Simulation summary

r2SCAN run on ordered Ba₀.₅Ca₀.₅PdAs [#164] finished: volume-normalised absorption cross-section of a small spherical particle in water over 400–700 nm = 28 μm²/μm³, volume-normalised absorption cross-section of a small spherical particle in water over 700–1350 nm = 7.3 μm²/μm³
r2SCAN run on LaRhSi [#14] finished: electronic density of states at the Fermi level N(E_F) = 0.30 per eV per atom
r2SCAN run on Mg₅Pd₄Ga [#123] finished: average volume of magnesium atoms by Bader partitioning = 5.7 Å3, average volume of palladium atoms by Bader partitioning = 26.6 Å3, average volume of gallium atoms by Bader partitioning = 27.2 Å3
r2SCAN run on BaIrAl₂ [#166] finished: Al NQCC (absolute value) = 16.7 MHz, position of the highest-frequency peak in the aluminum NQR spectrum = 5.01 MHz
r2SCAN run on Sr₂Au₃Ga₄Si₂ [#65] finished: spectral reflectance R(λ) at 450 nm = 52 %, spectral reflectance R(λ) at 550 nm = 53 %, spectral reflectance R(λ) at 633 nm = 54 %, spectral reflectance R(λ) at 650 nm = 55 %
r2SCAN shifted to the HSE06 gap + spin-orbit coupling run on PaOTeI [#160] finished: RI (long-wavelength limit) = 3.62, optical dielectric constant = 13.1, refractive index at 589 nm = 3.09, long-wavelength birefringence = 0.258, birefringence (λ = 589 nm) = 0.408, direct absorption onset at α = 1 μm⁻¹ = 0.62 eV
GW (G0W0@r2SCAN) run on keutschite (AgCu₂AsS₄) finished: QP weight at the VBM = 0.67, quasiparticle residue at the bottom of the conduction band = 0.72
r2SCAN+rVV10 run on InTaOBr₂Cl₂ [#5] finished: c-axis electron effective mass = 0.42 m_e, electron effective mass along b = 0.85 m_e
r2SCAN+rVV10 run on TlCdInBr₄ [#11] finished: VBM-referenced center of mass of the occupied In 5s partial DOS = -2.13 eV, In 5p electron count per atom (filled states) = 0.8, Br 4p electron count per atom (filled states) = 5.5, VBM-referenced center of mass of the occupied Br 4p partial DOS = -2.06 eV
r2SCAN+rVV10 run on BaAu2VSe4 [I222] finished: ΔE_f = -0.9 eV per atom
r2SCAN+rVV10 run on PbY₅Te₄ [#87] finished: average volume of lead atoms by Bader partitioning = 43.1 Å3, average volume of yttrium atoms by Bader partitioning = 17.3 Å3, average volume of tellurium atoms by Bader partitioning = 41.0 Å3
r2SCAN+rVV10 shifted to the HSE06 gap run on C₂H₈N₅O₃P [#14] finished: direct absorption onset at α = 1 μm⁻¹ = 5.59 eV, theoretical absorption onset relative to the band gap = 0.17 eV, direct absorption onset at α = 10 μm⁻¹ = 5.73 eV, linear absorption coefficient (direct transitions, 589 nm) = 0.00 per μm, photovoltaic efficiency limit of a 0.5 μm film from direct optical transitions = 0.0 %
r2SCAN run on La₃AuGa₃Ge₂ [#189] finished: theoretical bandgap energy = 0.0 eV
r2SCAN run on Sc₂CPo [#194] finished: distance between the nearest scandium and carbon atoms = 2.38 Å, distance between the nearest scandium and polonium atoms = 3.06 Å
HSE06 run on TlAgBeF4 [P21/m] finished: theoretical bandgap energy = 4.3 eV
r2SCAN+U run on CaFe₃Ti₄O₁₂ [#204] finished: opposite-spin valence band edge below the VBM = 0.27 eV, width of the fully spin-polarized energy window above the CBM = 0.05 eV